Calculations on Al2Se5 (C2/m) (at 3 GPa) with r2SCAN+D3(BJ) yield an effective mass of electrons of 0.26 m₀.